Computed values

| Formula | Space group | System | Theory | Near-Fermi-level density of states (DOS, window half-width ≈ 0.2 eV) [states/eV per atom] |
|---|---|---|---|---|
| tetragonal BaSr3Zn2 | P4mm | - | HISS | 0.725 |
| hexagonal Sc3NiAl3Si2 (10-10) surface | P-62m | 17.0 Å film | DFT (PBEsol) | 0.412 |